Simulation summary

| Compound | System | Functional | Remark | Result |
|---|---|---|---|---|
| AlH(CH3)2* dissociation to Al(CH3)2* and H* on the Al/Ni-terminated NiAl(110) surface with 22.4 preadsorbed Ni atoms per nm² | 0.94 nm² surface supercell | harmonic transition-state theory on rev-vdW-DF2 | this method missed its lab check on clean surfaces' barriers | log10 of the reaction probability per incident gas molecule at 300 °C 0.0 |
| the reaction Ti(CH3CH(CH3)O)4* → Ti(CH3CH(CH3)O)3(CH3C(CH3)O)* + H* on Si-terminated C54-TiSi2(111) precovered with 13.2 H per nm² | 1.82 nm² cell | harmonic transition-state theory on r2SCAN+rVV10//rev-vdW-DF2 | the same calculation in rev-vdW-DF2 missed its lab check on clean surfaces' barriers; the layer has a lower arrangement that the search missed; the surface itself rearranges; the layer rearranges into a higher form than its reference, and a lower one may exist; the search may have missed a lower arrangement of the layer; may include a further rebuilding of the surface; may be too fast, as any rise to the separated fragments isn't counted | base-10 logarithm of the reaction probability per incident gas molecule at 300 °C, if not blocked by the layer -7.2 |
| H2* → 2 H* on Me-amd-precovered Ru(10-15) (2.4 Me-amd nm⁻²) | 1.69 nm² cell, Me-amd: N,N'-dimethylacetamidinate | harmonic transition-state theory on RPBE//rev-vdW-DF2 | any barrier to entering the layer is left out | base-10 logarithm of the reaction probability per incident gas molecule at 300 °C, if not blocked by the layer -6.4 |
| decomposition of RuF5* to RuF4* + F* on Ru/Si-terminated RuSi(110) in the CsCl structure type, preloaded with 14.4 Si/nm² | 0.97 nm² surface supercell | harmonic transition-state theory on rev-vdW-DF2 | this method missed its lab check on clean surfaces' barriers; no saddle was found on the path; may be too fast, as any rise to the separated fragments isn't counted; further bonds break past the saddle | log10 of the reaction probability per incident gas molecule at 300 °C 0.0 |
| CH3CH2OH(ads) → CH2CH2OH(ads) + H(ads) on Rh(111) at a PF3 precoverage of 3.0 nm⁻² | 1.01 nm² surface supercell | harmonic transition-state theory on optB88-vdW//rev-vdW-DF2 | the same calculation in rev-vdW-DF2 missed its lab check on clean surfaces' barriers; any barrier to entering the layer is left out | base-10 logarithm of the reaction probability per incident gas molecule at 300 °C, if not blocked by the layer -1.8 |
| N2H4* → NH2NH* + H* on ethylbenzene-precovered Mo(321) (1.2 molecules/nm²) | 1.67 nm² cell, PhEt: ethylbenzene | harmonic transition-state theory on rev-vdW-DF2 | this method missed its lab check on clean surfaces' barriers; any barrier to entering the layer is left out | base-10 logarithm of the reaction probability per incident gas molecule at 300 °C, if not blocked by the layer 0.0 |
| elementary step SiH2I2* → SiH2I* + I* on tetragonal MoSi2(112) (Si termination) with CO pre-adsorbed at 9.7 per nm² | 1.24 nm² surface supercell | harmonic transition-state theory on r2SCAN+rVV10//rev-vdW-DF2 | the same calculation in rev-vdW-DF2 missed its lab check on clean surfaces' barriers; the layer has a lower arrangement that the search missed; the barrier may be too high, as the path starts above the reactants' lowest state; the surface itself rearranges; counts from the reactant's rearranged layer; the top may be too high, as its layer is in a higher form than the reactant's; may include a further rebuilding of the surface | base-10 logarithm of the reaction probability per incident gas molecule at 300 °C, if not blocked by the layer -19.1 |
| AlH(CH3)2* dissociation to Al(CH3)2* and H* on the Al/Rh-terminated RhAl(110) surface with 15.8 preadsorbed Rh atoms per nm² | 1.01 nm² surface supercell | harmonic transition-state theory on r2SCAN+rVV10//rev-vdW-DF2 | the same calculation in rev-vdW-DF2 missed its lab check on clean surfaces' barriers | log10 of the reaction probability per incident gas molecule at 300 °C 0.0 |
| reaction SiH3Cl* → SiH2Cl* + H* on Si-terminated PtSi(011) (axes b < a < c) precovered with 3.8 CH3 per nm² | 1.58 nm² surface supercell | harmonic transition-state theory on r2SCAN+rVV10//rev-vdW-DF2 | the same calculation in rev-vdW-DF2 missed its lab check on clean surfaces' barriers; any barrier to entering the layer is left out | base-10 logarithm of the reaction probability per incident gas molecule at 300 °C, if not blocked by the layer -1.5 |
| Si3H8* → SiH3SiHSiH3* + H* step on RhSi(011) with Si termination, MnP prototype, axes b < a < c, and 10.1 F per nm² preadsorbed | 1.58 nm² surface supercell | harmonic transition-state theory on optB88-vdW//rev-vdW-DF2 | the same calculation in rev-vdW-DF2 missed its lab check on clean surfaces' barriers; the layer has a lower arrangement that the search missed; the surface itself rearranges; counts from the reactant's rearranged layer; the top may be too high, as its layer is in a higher form than the reactant's; may include a further rebuilding of the surface; any barrier to entering the layer is left out; DFT didn't follow the whole path | base-10 logarithm of the reaction probability per incident gas molecule at 300 °C, if not blocked by the layer 0.0 |
| reaction Cu(hfac)(cod)* → Cu(hfac)* + cod* on Al-terminated θ-CuAl2(001) precovered with 15.9 Al per nm² | 1.83 nm² cell, cod: 1,5-cyclooctadiene, hfac: hexafluoroacetylacetonate | harmonic transition-state theory on rev-vdW-DF2 | this method missed its lab check on clean surfaces' barriers; the saddle has no imaginary mode on a rigid slab; the surface itself rearranges; may be too fast, as any rise to the separated fragments isn't counted | log10 of the reaction probability per incident gas molecule at 300 °C 0.0 |
| reaction Ru(acac)3* → Ru(acac)2* + acac* on Al-terminated RuAl(100) precovered with 1.9 CH3CH(CH2)CH3 per nm² | 1.61 nm² cell, acac: acetylacetonate | harmonic transition-state theory on r2SCAN+rVV10//rev-vdW-DF2 | the same calculation in rev-vdW-DF2 missed its lab check on clean surfaces' barriers; a lower path may have been missed; any barrier to entering the layer is left out; no saddle, and the path may rise further; may be too fast, as any rise to the separated fragments isn't counted | base-10 logarithm of the reaction probability per incident gas molecule at 300 °C, if not blocked by the layer 0.0 |
| reaction Co(acac)2* → Co(acac)* + acac* on Co/Si-terminated CoSi(100) precovered with 3.8 I per nm² | 1.56 nm² cell, acac: acetylacetonate | harmonic transition-state theory on rev-vdW-DF2 | this method missed its lab check on clean surfaces' barriers; the surface itself rearranges; the search may have missed a lower arrangement of the layer; a lower path may have been missed; only an estimate, as no saddle converged; may be too fast, as any rise to the separated fragments isn't counted | base-10 logarithm of the reaction probability per incident gas molecule at 300 °C, if not blocked by the layer 0.0 |
| Ir(CH2CHCH2)(CO)3(ads) → Ir(CH2CHCH)(CO)3(ads) + H(ads) on Ir(211) at a CH2CHCH2 precoverage of 2.2 nm⁻² | 1.82 nm² surface supercell | harmonic transition-state theory on r2SCAN+rVV10//rev-vdW-DF2 | the same calculation in rev-vdW-DF2 missed its lab check on clean surfaces' barriers; may be too fast, as any rise to the separated fragments isn't counted | base-10 logarithm of the reaction probability per incident gas molecule at 300 °C, if not blocked by the layer 0.0 |
| dissociation of Si3H8* into SiH3SiHSiH3* and H* on the Si-terminated (112) surface of tetragonal WSi2 precovered with 9.6 Si/nm² | 1.24 nm² surface supercell | harmonic transition-state theory on RPBE//rev-vdW-DF2 | - | log10 of the reaction probability per incident gas molecule at 300 °C -13.1 |
| reaction Al(CH3CH(CH2)CH3)3* → Al(CH3CH(CH2)CH3)2* + CH3CH(CH2)CH3* on Al/Sc-terminated Al3Sc(111) precovered with 2.5 CH3CH(CH2)CH3 per nm² | 2.03 nm² surface supercell | harmonic transition-state theory on r2SCAN+rVV10//rev-vdW-DF2 | the same calculation in rev-vdW-DF2 missed its lab check on clean surfaces' barriers; any barrier to entering the layer is left out; may be too fast, as any rise to the separated fragments isn't counted | base-10 logarithm of the reaction probability per incident gas molecule at 300 °C, if not blocked by the layer -0.6 |
| reaction IrCl3* → IrCl2* + Cl* on Si-terminated IrSi(011) (axes b < a < c) precovered with 8.3 I per nm² | 1.57 nm² surface supercell | harmonic transition-state theory on r2SCAN+rVV10//rev-vdW-DF2 | the same calculation in rev-vdW-DF2 missed its lab check on clean surfaces' barriers; the layer rearranges into a higher form than its reference, and a lower one may exist; any barrier to entering the layer is left out; only an estimate, as no saddle converged; may be too fast, as any rise to the separated fragments isn't counted | base-10 logarithm of the reaction probability per incident gas molecule at 300 °C, if not blocked by the layer 0.0 |
| Al(C2H5)3* → Al(C2H5)2* + C2H5* over CoAl(110) terminated by Al and Co, Cl precoverage 4.4 nm⁻² | 0.91 nm² surface supercell | harmonic transition-state theory on RPBE//rev-vdW-DF2 | the saddle has no imaginary mode on a rigid slab; the layer rearranges into a higher form than its reference, and a lower one may exist; may be too fast, as any rise to the separated fragments isn't counted | base-10 logarithm of the reaction probability per incident gas molecule at 300 °C, if not blocked by the layer -17.6 |
| reaction CoCp(CO)2* → CoCp(CO)* + CO* on Si-terminated CoSi2(111) precovered with 5.4 CH3 per nm² | 1.49 nm² surface supercell | harmonic transition-state theory on RPBE//rev-vdW-DF2 | the surface itself rearranges; may be too fast, as any rise to the separated fragments isn't counted | base-10 logarithm of the reaction probability per incident gas molecule at 300 °C, if not blocked by the layer -15.8 |
| AlI2–I bond-breaking step AlI3* → AlI2* + I* on Al-terminated Al3Ti(110) with 3.6 CH3CH(CH3)O nm⁻² preadsorbed | 1.4 nm² surface supercell | harmonic transition-state theory on RPBE//rev-vdW-DF2 | the saddle has no imaginary mode on a rigid slab; the layer rearranges into a higher form than its reference, and a lower one may exist; any barrier to entering the layer is left out; may be too fast, as any rise to the separated fragments isn't counted | base-10 logarithm of the reaction probability per incident gas molecule at 300 °C, if not blocked by the layer -21.0 |
| the reaction SiH2I2* → SiHI2* + H* on Si-terminated NiSi2(111) precovered with 1.7 PF3 per nm² | 1.15 nm² cell | harmonic transition-state theory on r2SCAN+rVV10//rev-vdW-DF2 | the same calculation in rev-vdW-DF2 missed its lab check on clean surfaces' barriers; any barrier to entering the layer is left out | base-10 logarithm of the reaction probability per incident gas molecule at 300 °C, if not blocked by the layer -3.9 |
| the reaction Al(C2H5)3* → Al(C2H5)2* + C2H5* on Al/Ir-terminated IrAl(110) precovered with 9.8 F per nm² | 1.02 nm² cell | harmonic transition-state theory on RPBE//rev-vdW-DF2 | the layer has a lower arrangement that the search missed; the saddle has no imaginary mode on a rigid slab; the surface itself rearranges; the search may have missed a lower arrangement of the layer; may include a further rebuilding of the surface; any barrier to entering the layer is left out; may be too fast, as any rise to the separated fragments isn't counted | base-10 logarithm of the reaction probability per incident gas molecule at 300 °C, if not blocked by the layer -8.7 |